Calculated properties

## adsorbed layer of CO on Al-terminated NiAl(100), slab cell with a surface area of 1.0 nm²
r2SCAN+rVV10//rev-vdW-DF2 results
remark: not checked against measurements; at best metastable in rev-vdW-DF2; a forced packing, past saturation
mean energy of adsorption per adsorbed species at 14.1 nm⁻² (more negative = stronger binding, zero = unbound): -0.72 eV
mean energy of adsorption per adsorbed species at 16.1 nm⁻² (more negative = stronger binding, zero = unbound): -0.43 eV

## amorphous mixed oxide of indium, gallium and zinc in the atomic proportions 1:3:2, O atom (bonded to 2 Ga and 1 Zn; 2.70 Å from the defect) at an O vacancy (charge 0; the missing O was bonded to 1 In and 2 Ga; nearest metals Ga at 1.8 Å, In at 1.8 Å, Ga at 2.8 Å, Ga at 3.3 Å and Zn at 3.3 Å)
r²SCAN results
remark: not checked against measurements; a learned potential made the glass; with the core hole its sign may differ
initial-state O 1s core-level shift (CLS) from the mean O binding energy in the defect-free film: -0.37 eV
initial-state oxygen 1s core-electron binding energy minus that of the same atom without the defect: -0.09 eV

## CCCHCHCC_ads on iridium (100)
rev-vdW-DF2 results
shortest C–Ir bond length between adsorbate and surface: 2.02 Å
maximum C-C bond length within the adsorbate: 1.48 Å
d_C–H of the adsorbed species: 1.10 Å

## SiHI$_2$* → SiI$_2$* + H* on a RuSi(110) slab (CsCl type, Ru/Si-terminated) with a preadsorbed Si coverage of 10.3 nm⁻², slab cell with a surface area of 0.97 nm²
r2SCAN+rVV10//rev-vdW-DF2 results
remark: not checked against measurements
reaction energy for separately adsorbed reactants and products: -0.87 eV

## abstraction reaction SiH(CH$_3$)$_3$ + CF$_3$ → SiH(CH$_2$)(CH$_3$)$_2$ + CHF$_3$ in the gas phase
PW6B95-D3(BJ)//ωB97X-D3(BJ) results
remark: the same calculation in ωB97M-V missed its lab check on activation energies
activation enthalpy ΔH‡ at 298 K for the doublet pathway from isolated reactants: 31.2 kJ/mol

## bulk CdF2 [Fm-3m], etch reaction CdF2(s) + 2 pyridine(g) → CdF2(py)2(g) (py = pyridine)
rev-vdW-DF2//r2SCAN+rVV10 results
remark: only r2SCAN+rVV10 has a lab check's verdict
energy of the overall reaction per atom removed: 0.88 eV

## amorphous InGaZnO4 with 6.9 OH per nm², band of the symmetric C-H stretch of CH3 bonded to Sn (2 modes per cell) at the reacting site after the step O-SnMe3* + H2O → O-SnMe2(OH)* + CH4 (earlier: SnMe4 binds at O-H and loses Me as CH4), 1.2 nm² cell
r2SCAN+rVV10 results
remark: such values missed their lab check in r2SCAN+rVV10; one small patch, and a learned potential made the glass; the product may have lower forms
intensity-weighted mean harmonic frequency: 3023 1/cm
anharmonic frequency (Morse estimate): 2895 1/cm
harmonic frequency with H replaced by D: 2163 1/cm

## SnSSe (Se-Sn-S from the top) on PtSe$_2$ halfway between AbC AbC and AbC BcA stacking, stacking listed bottom to top, anions in uppercase, layers strained to a common in-plane lattice constant
rev-vdW-DF2 results
remark: not checked against measurements
electrostatic potential difference (vacuum above minus vacuum below): 266.5 mV

## interstitial H near the SiO$_2$/4H-SiC interfaces on both polar faces (model 3), C-face (000-1) 4H-SiC/a-SiO$_2$ interface 2, 2.4 Å on the SiO$_2$ side, bonded to 1 O in the +1 state and to 1 O in the -1 state
r²SCAN results
remark: one site in one model; shallow levels aren't counted; includes a wider rearrangement of the stack; its rebonding leaves an atom further out short of a bond; involves a charge that breaks a bond of the interface's own; the H stays a proton, with its electrons on the stack's own atoms; its depth differs with its charge
q(E$_F$ = E$_{VBM}$), 4H-SiC: 1 e
stable defect charge in the n-type limit (E$_F$ = E$_{CBM}$) of 4H-SiC: -1 e

## alpha-Al2O3 [R-3c], C on O's site next to interstitial H, net spin 0 μB at charge +1 and 1 μB at charge 0
HISS results
remark: a lower electronic state was found; one vibration describes it poorly; such values missed their lab check
Huang–Rhys factor in charge state +1, starting from the geometry of charge state 0: 26
effective vibrational energy ħΩ of the charge +1 state along the +1/0 configuration coordinate: 74 meV
Huang–Rhys factor in charge state 0, starting from the geometry of charge state +1: 83
effective vibrational energy ħΩ of the charge 0 state along the +1/0 configuration coordinate: 62 meV

## GeO$_2$/Ge(001), Ge atom (bonded to 3 Ge at 2.48 to 2.54 Å; 4.7 Å from the defect's centre; 2.1 Å into the Ge from the interface) at interstitial H (charge -1; 5.0 Å into the Ge from the interface) in a stack
HSE06 ΔSCF results
remark: atoms' shifts narrowly missed their lab check; one small model of the interface
defect-induced shift in the Ge 2p binding energy of the same atom: -0.86 eV

## TiN(001)/amorphous HfO$_2$/TiN(001), N on O's site (2.4 Å into the amorphous HfO2 from the electrode's outer plane; nearest its centre are N at 0.0 Å, Hf at 2.0 Å and Hf at 2.0 Å) in a stack
PBEsol on r2SCAN geometries results
remark: atoms' shifts narrowly missed their lab check; one small model of the interface; the stack has a lower, rebuilt form; includes a wider rearrangement of the stack
defect-induced ΔE$_B$(Hf 4f) (initial state, one atom 2.0 Å from the defect center, lower of 2 distinct values there): -1.04 eV
defect-induced Hf 4f core-level binding energy shift (initial-state approximation, single atom at 2.0 Å from the defect centre, higher-valued of 2 groups there): -0.29 eV
initial-state Hf 4f binding energy shift due to the defect, for a single atom 2.2 Å from the defect centre: 0.36 eV
initial-state Ti 2p binding energy shift due to the defect, for a single atom 2.4 Å from the defect centre: -0.07 eV
initial-state O 1s binding energy shift due to the defect, for a single atom 2.8 Å from the defect centre: 0.05 eV
initial-state O 1s binding energy shift due to the defect, for a single atom 2.9 Å from the defect centre: 0.19 eV

## Cl/4H-SiC(11-20) at 7.5 Cl per nm², starting from the bare surface, reaction 1/2 Cl2(g) → Cl(surface), 1.07 nm² slab cell
HSE06//r2SCAN+rVV10 results
remark: r2SCAN+rVV10 missed its lab check on metals
average reaction energy from zero to this coverage: -2.06 eV
interval-averaged reaction energy (coverage from 3.7/nm² to the current coverage): -2.01 eV

## wurtzite-phase ZnO (0001) layer between two grounded Ti-terminated TiC (111) contacts, t = 8 cation layers, B1 TiC strain-matched to the film, single-domain state
RPBE on r2SCAN+rVV10 geometries results
remark: not checked against measurements; the electrode is strained by up to 5.7%; an interface reacted; sensitive to the k-mesh; a band edge is near the Fermi level in r2SCAN+rVV10, so carriers may spill into the film
internal electric field along the film normal (positive along the polarization): 8.0 MV/cm

## wurtzite-phase Ga$_{0.67}$Sc$_{0.33}$N (0001) layer between two grounded Zr-terminated ZrN (111) contacts, film 8 cation layers thick, zigzag-chain ordering of the rarer cation, NaCl-type ZrN coherently strained to the film, monodomain, layers numbered from the interface at the tail of P
r2SCAN+rVV10 results
remark: not checked against measurements; an interface reacted
plane-resolved DOS at E = E$_F$ in cation plane no. 7: 0.083 per eV per cation
plane-resolved DOS at E = E$_F$ in cation plane no. 8: 0.19 per eV per cation

## amorphous HfO$_2$ with 6.7 OH/nm², reaction O-H* + TaCl5 → O-TaCl4* + HCl (first ligand exchange), in-plane supercell area 1.19 nm²
RPBE//r2SCAN+rVV10 results
remark: not checked against measurements; one patch of a glass that a learned potential made
E(separated products) − E(separated reactants): -0.79 eV
energy change from the separated reactants to the separated products, at the energetically preferred site found: -0.75 eV
energy of reaction from isolated reactants to adsorbed products, before any product desorbs: -0.58 eV
desorption energy E$_{des}$ (gaseous product): -0.21 eV

## 180° domain wall on (11-20) in R3c LiNbO$_3$, Y wall, both axes perpendicular to the polar direction strained by -2%
r2SCAN+rVV10 results
domain wall width (2ξ, tanh profile): 2.5 Å

## V [#229], F$_\text{i}$ diffusion, highest-energy TS for 3D migration, F neighbors: 4 V
r²SCAN results
remark: run without spin, though r2SCAN would give the crystal moments
shortest fluorine-vanadium distance: 1.97 Å
distance from F to the nearest ideal V lattice site: 1.67 Å
F jump distance: 1.49 Å

## CuPd [#221], under (110)[1-11] shear, all other stress components relaxed
r²SCAN results
G (small strain): 27.2 GPa

## the reaction CH3CC* → CH2CC* + H* on Al/Cu-terminated η2-CuAl(001) (axes b < c < a)
harmonic transition-state theory on RPBE//rev-vdW-DF2 results
log10 k$_f$(200 °C) in s⁻¹: -6.0
log10 k$_f$(300 °C) in s⁻¹: -3.0
log10 k$_f$(400 °C) in s⁻¹: -0.9
300 °C reverse rate constant per site at unit coverages, log10(k/s⁻¹): 1.2

## Be-doped tetragonal (P42/nmc) HfO$_2$ with Be on 3.12% of cation sites and compensating vacancies on 1.56% of O sites, epitaxially strained to the (111) plane of the polar phase at -2% biaxial strain, in its own lowest-energy orientation, single Hf$_{31}$BeO$_{63}$ SQS
LDA results
remark: not checked against measurements; the tetragonal cell is distorted, and is tetragonal only on average
direction-averaged optical permittivity: 5.09

## F diffusion along the Rh(111)/N-terminated TiN(111) coincidence interface, 16:13 lattice match, 13.9° rotation, strains of -0.4% and -0.4% in TiN
r²SCAN results
remark: this method missed its lab check; an idealized interface
substitutional F energy relative to the most stable F site there: 0.07 eV
energy of the F–vacancy complex on Rh sites above the most stable F configuration there: 0.00 eV

## SiO$_2$-on-GaN heterostructure with (1-100) substrate orientation, O atom (bonded to 3 Si at 1.79 to 1.85 Å; 4.3 Å from the defect's centre; 4.5 Å into the amorphous SiO2 from the interface) at an O vacancy (charge +2; 5.5 Å into the amorphous SiO2 from the interface) in a stack
PBEsol ΔSCF on HSE06 geometries results
remark: atoms' shifts narrowly missed their lab check; one small model of the interface
defect-induced shift in the O 1s binding energy of the same atom: 2.98 eV
contribution of initial-state effects to the oxygen 1s XPS shift compared with the same atom without the defect: 3.44 eV
final-state term of ΔE$_B$(O 1s) relative to the same atom in the defect-free model: -0.46 eV

## dissociation of adsorbed SiCl$_3$I into adsorbed SiCl$_2$I and Cl on Ni/Si-terminated NiSi(010) (b < a < c setting)
RPBE//rev-vdW-DF2 results
remark: only an estimate, as no saddle converged
apparent activation energy relative to the gas-phase reactant: 0.56 eV